{"compound": "La2Ni3Zn5", "space_group": "P-4m2", "system": "neutral vacant nickel site (5-fold site), 30-atom supercell, referenced to the pure elements", "method": "DFT (PBEsol)", "E_f [eV]": 0.9}
{"compound": "Si4GeSn3", "space_group": "P3m1", "method": "DFT-LDA", "D(E) averaged from about 0.4 eV below to about 0.4 eV above EF [states/eV per atom]": 0.062}
{"compound": "ZrPdPtSi2", "space_group": "I-4m2", "method": "RPA@r²SCAN", "ΔE_mix vs. I4/mmm ZrPt2Si2 and I4/mmm ZrPd2Si2 [meV atom⁻¹]": -13.29}
{"compound": "V4FeGe3", "space_group": "I4/mcm", "method": "DFT (PBEsol)", "remark": "without LO-TO splitting", "maximum zone-center phonon frequency (no LO-TO splitting) [1/cm]": 392}
{"compound": "Sm2S3", "space_group": "Pnma", "method": "MACE-MPA-0 (machine-learned potential)", "volume per atom [A^3/atom]": 23}
{"compound": "CdHgZn2Te4", "space_group": "Cm", "system": "(010) surface, 8.8 Å film", "method": "HSE12", "E_vac − E_CBM [eV]": 3.4}
{"compound": "HgMnO3", "space_group": "R-3", "system": "neutral vacant mercury site, 40-atom supercell, referenced to the pure elements", "method": "r²SCAN+rVV10", "E_f [eV]": 2.6}
{"compound": "9R-BaRuO3", "system": "tin-for-ruthenium substitution (site 2 of 2), substituted fraction x = 1/6", "method": "DFT (r2SCAN)", "remark": "doubtful: the average over energy may be far from the value at the Fermi level itself, and can even change the other way", "D(E) averaged from about 0.4 eV below to about 0.4 eV above EF [states/eV per atom]": 0.569}
{"compound": "WSTe", "system": "neutral tungsten-on-tellurium antisite defect in a sheet, periodic cell with 48 atoms", "method": "DFT (PBEsol)", "remark": "doubtful", "E_vac − E_CBM [eV]": 4.8}
{"compound": "Cu2Ge3O8", "space_group": "C2/m", "method": "hybrid DFT (HSE06)", "remark": "not the ground state", "heat of formation [eV atom⁻¹]": -1.3}
{"compound": "TaWMoSi6", "space_group": "I4mm", "method": "DFT (r2SCAN)", "volume per atom [A^3/atom]": 14}
{"compound": "AuCoS2", "space_group": "R-3m", "system": "(10-10) surface plane, 3.8 Å slab", "method": "DFT (PBEsol)", "net magnetization [μB/atom]": 0.0}
{"compound": "Cd2Zn4S3Se3", "space_group": "P3m1", "system": "neutral zinc self-interstitial, periodic cell with 48 atoms", "method": "DFT (r2SCAN)", "greatest distance moved by any host atom [Å]": 0.304}
{"compound": "Cs2RbK2CuSb2", "space_group": "R-3m", "method": "hybrid DFT (HSE06)", "theoretical width of the largest electronic gap close to EF [eV]": 1.654, "theoretical electronic gap between occupied and empty levels [eV]": 1.654}
{"compound": "Au6Cu7", "space_group": "R-3m", "system": "(10-11) surface plane, 12.6 Å slab", "method": "BEEF-vdW", "remark": "doubtful: it includes the strain energy of another functional's geometry", "surface energy σ [J/m2]": 1.0}
{"compound": "BaMgZn2", "space_group": "R-3m", "method": "DFT (PBEsol)", "elastic constant C33 [GPa]": 47.15, "elastic constant C44 [GPa]": 5.13, "Voigt-Reuss-Hill Poisson ratio ν_VRH": 0.340}
{"compound": "BaAu4Bi", "space_group": "F-43m", "method": "MACE-MPA-0 (machine-learned potential)", "compression modulus [GPa]": 70}
{"compound": "RbKC2", "space_group": "Pnma", "system": "(010) surface, 8.6 Å film", "method": "DFT-LDA", "theoretical band gap Eg [eV]": 2.7}
{"compound": "AgCu4Zn8", "space_group": "C2/m", "method": "BEEF-vdW", "D(E) averaged from about 0.4 eV below to about 0.4 eV above EF [states/eV per atom]": 0.207}
{"compound": "LaIr2Al3", "space_group": "Cmcm", "method": "r²SCAN+D3(BJ)-ATM", "volume per atom [A^3/atom]": 18}
{"compound": "gamma-Ba4Ta2O9", "space_group": "P63/m", "system": "hafnium-for-tantalum substitution, substituted fraction x = 1/4", "method": "DD-RSH-CAM", "theoretical width of the largest electronic gap close to EF [eV]": 4.181, "net magnetic moment of the simulation cell (spin only) [Bohr magnetons]": 1, "maximum atom-resolved spin moment [Bohr magnetons]": 0.777}
{"compound": "Ga2Al3O8", "space_group": "C2/m", "system": "(100) surface plane, 13.5 Å slab", "method": "HISS", "electron work function [eV]": 8.3}
{"compound": "HfTa2SnSe8", "space_group": "P2/m", "system": "neutral tantalum-on-selenium antisite defect (next to 1 Sn and 2 Ta), 36-atom supercell, referenced to the pure elements", "method": "rVV10", "E_f [eV]": 2.1}
{"compound": "Sn4Bi2P", "space_group": "R-3m", "system": "neutral Sn interstitial, 28-atom cell", "method": "DFT (PBEsol)", "D(E) averaged from about 0.4 eV below to about 0.4 eV above EF [states/eV per atom]": 0.437}
{"compound": "Ru2CuAl6", "space_group": "C2/m", "system": "(100) surface plane, 16.7 Å slab", "method": "BLYP", "remark": "doubtful: it includes the strain energy of another functional's geometry", "surface energy σ [J/m2]": 0.9}
{"compound": "Sb10Se3", "space_group": "R-3m", "system": "neutral vacant selenium site (3-fold site), 52-atom supercell, Sb-rich conditions", "method": "PET-OMat-S (machine-learned potential)", "remark": "doubtful: it includes the strain energy of another functional's geometry", "E_f [eV]": 1.2}
{"compound": "Ga4BAs4Sb", "space_group": "R3m", "method": "DFT (PBEsol)", "shear modulus (VRH average) [GPa]": 39.36, "polycrystalline Young's modulus (Hill) [GPa]": 99.38, "elastic constant C11 [GPa]": 119.7, "elastic constant C12 [GPa]": 45.63, "elastic constant C13 [GPa]": 36.11, "elastic constant C33 [GPa]": 154.0}
{"compound": "alpha-MoB2", "space_group": "P6/mmm", "method": "r²SCAN+SOC", "D(E) averaged from about 0.4 eV below to about 0.4 eV above EF [states/eV per atom]": 0.475}
{"compound": "In4N2PAs", "space_group": "P-42m", "system": "neutral vacant indium site, 32-atom supercell, referenced to the pure elements", "method": "DFT (r2SCAN)", "E_f [eV]": 3.2}
{"compound": "Mo2Rh2Pt5", "space_group": "C2/m", "system": "(100) surface plane, 12.4 Å slab", "method": "DFT (PBEsol)", "D(E) averaged from about 0.2 eV below to about 0.2 eV above EF [states/eV per atom]": 0.993}
{"compound": "anatase (TiO2)", "system": "silver-for-titanium substitution, substituted fraction x = 1/10", "method": "DFT-LDA", "net magnetic moment of the simulation cell (spin only) [Bohr magnetons]": 0.999, "maximum atom-resolved spin moment [Bohr magnetons]": 0.301}
{"compound": "In4Ga2As3Sb3", "space_group": "P1", "system": "neutral In vacancy (site 3 of 4), 36-atom cell", "method": "hybrid DFT (HSE06)", "theoretical electronic gap between occupied and empty levels [eV]": 0.000}